wurtzite GaN (space group P63mc), interstitial Rh, charge +2, spin 1/2, about Cs symmetry, nucleus: Ga with 4 N at 1.82 to 2.11 Å and 1 Rh at 2.30 Å, 2.3 Å from the atom with the most spin, mean of 2 alike | r2SCAN on HSE06 geometries | C_Q(⁶⁹Ga): -65.9 MHz | Voronoi spin population of the atom: -0.003 electrons